DFT results

- CsCaAs (space group P4/nmm): perturbation theory for the dielectric response (r2SCAN) high-frequency dielectric constant ε∞ used in the polaron model 5.47
- 4H-PbI2 (space group P63mc), carriers: holes: PBEsol, with HSE06's band energies ρ_acoustic/ρ_total for holes, to the nearest 5% 5 %, HSE06 valence-band density-of-states mass 0.58 m0
- KBiTi2O6 (space group R3): hybrid DFT (HSE06) electronic part of the relative permittivity (εel) 4.01, min ω_opt(Γ) 121 cm-1, top of the phonon spectrum at Γ with the LO–TO correction applied 767 cm-1
- VOs3Rh2 (space group P-62m): DFT (r2SCAN) ρ 16.70 g/cc, ΔE vs. competing phases 62 meV per atom, crystal binding energy relative to isolated atoms 6.82 eV per atom, Fermi-level density of states 0.52 per eV per atom
- Ca3NH (space group P3m1): r2SCAN+rVV10 magnetic moment per atom 0.0 μB/atom
- ZrNiP (space group P63/mmc): DFT (r2SCAN) fraction of incident solar radiation absorbed by a flat surface 52 %, Q_LSP (−ε′/ε″) at 633 nm 0.00, R at 633 nm 44 %
- RaZrS3 (space group Pm-3m): hybrid DFT (HSE06) calculated min. direct gap 1.64 eV
- Pd2AsI2 (space group R3m): DFT (PBE) ρ 6.71 g/cc, ΔE vs. competing phases 49 meV per atom, crystal binding energy relative to isolated atoms 2.84 eV per atom, Fermi-level density of states 0.77 per eV per atom
- ordered Cs0.5Li0.5Cl (space group P4/nmm): DD-RSH-CAM with spin-orbit coupling calculated lowest direct band-to-band transition energy minus band gap in DD-RSH-CAM 0.18 eV
- fluorite-type terbium dihydride: PBEsol, quasi-harmonic to first order average linear thermal expansion coefficient from 300 to 1000 K calculated with PBEsol 11.7 ×10⁻⁶ K⁻¹, average linear thermal expansion coefficient at room temperature (PBEsol) 6.7 ×10⁻⁶ K⁻¹, average Grüneisen parameter at room temperature (PBEsol) 1.02
- CaSnSb2Br4 (space group P21/m): r2SCAN+rVV10 ρ 4.43 g/cc, ΔE vs. competing phases 47 meV per atom, crystal binding energy relative to isolated atoms 3.28 eV per atom
- K2PtTe2 (space group Immm), element: Te: a learned potential, harmonic, on a structure that the potential relaxed and DFT didn't frequency of the softest zone-centre optic mode with a machine-learning interatomic potential (negative when imaginary) 49 cm-1, highest zone-centre mode wavenumber from an ML force field neglecting LO/TO splitting 189 cm-1, lowest cell-doubling zone-boundary phonon frequency (MLIP, imaginary modes shown as negative) 18 cm-1, frequency of the most unstable phonon mode with a machine-learned interatomic potential (negative, or 0 if all modes are stable) 0 cm-1, maximum phonon frequency (machine-learning potential) 194 cm-1, average vibrational frequency calculated with a machine-learned force field 109 cm-1
- CaAsN (space group Pnma): hybrid DFT (HSE06) calculated min. direct gap 1.01 eV
- SnOsS (space group Pmn21): DFT (r2SCAN) magnetic moment per atom 0.0 μB/atom
- Y2GeCl2 (space group P-3m1): r2SCAN+rVV10 magnetic moment per atom 0.0 μB/atom
- lutetium arsenate (LuAsO4) (space group I41/a): PBE0 calculated min. direct gap 6.68 eV, ρ 7.72 g/cc